DFT results

clausthalite (lead monoselenide), biaxial ε_∥ = +1.6%, (001) plane by PET-OMat-S (machine-learned potential) → energy difference ΔE with respect to the unstrained lattice 5.272 meV per atom, avg. in-plane stress (+ = tension) 1.713 GPa
H2CdO2, sheet, -1% equibiaxial in-plane strain by PBEsol → energy difference ΔE with respect to the unstrained lattice 1.274 meV per atom, average in-plane stress σ_2D (+ tensile, − compressive) -0.707 N/m
Al6Ga2P7N in No. 8, +4.5% [001]/[010] shear strain by PBE → energy difference ΔE with respect to the unstrained lattice 5.059 meV per atom, shear stress τ 1.860 GPa
Nb2Co3Ag in No. 166, under uniaxial strain of -1% in the [1-100] direction by MACE-MPA-0 (machine-learned potential) → energy difference ΔE with respect to the unstrained lattice 0.773 meV per atom, uniaxial stress (+ tensile, − compressive) -1.778 GPa
zinc germanium dinitride (ZnGeN2) in No. 160, +2% axial strain along [0001] at fixed cross-section by PBEsol → energy difference ΔE with respect to the unstrained lattice 4.222 meV per atom, uniaxial stress (+ tensile, − compressive) 6.018 GPa
beta-dilithium sulfate in No. 14, under uniaxial strain of -1% in the [010] direction by SevenNet-l3i5 (machine-learned potential) → energy difference ΔE with respect to the unstrained lattice 0.199 meV per atom, uniaxial stress (+ tensile, − compressive) -0.518 GPa
B5N4P in No. 160, biaxial ε_∥ = -1.5%, (0001) plane by GFN1-xTB (tight binding) → energy difference ΔE with respect to the unstrained lattice 7.685 meV per atom, avg. in-plane stress (+ = tension) -11.74 GPa
Cu4In3AlO8 in No. 10, under uniaxial strain of -0.5% in the [001] direction by PBEsol → energy difference ΔE with respect to the unstrained lattice 0.244 meV per atom, uniaxial stress (+ tensile, − compressive) -1.164 GPa
Fe2CoPd in No. 123, under biaxial strain of -4.5% in the (001) plane, other dimensions fixed by PET-OMat-S (machine-learned potential) → energy difference ΔE with respect to the unstrained lattice 36.06 meV per atom, avg. in-plane stress (+ = tension) -1.812 GPa
NbWS2Te2, sheet, +1% equibiaxial in-plane strain by PET-MAD-S 1.6 (machine-learned potential) → energy difference ΔE with respect to the unstrained lattice 2.341 meV per atom, average in-plane stress σ_2D (+ tensile, − compressive) 1.082 N/m
La2PdCuSb4 in P-4m2, +3% biaxial strain in the (001) plane by PET-MAD-S 1.6 (machine-learned potential) → energy difference ΔE with respect to the unstrained lattice 11.62 meV per atom, avg. in-plane stress (+ = tension) 2.460 GPa
TaNbAsP in No. 44, biaxial ε_∥ = -1.5%, (010) plane by PET-OMat-S (machine-learned potential) → energy difference ΔE with respect to the unstrained lattice 5.960 meV per atom, avg. in-plane stress (+ = tension) -3.844 GPa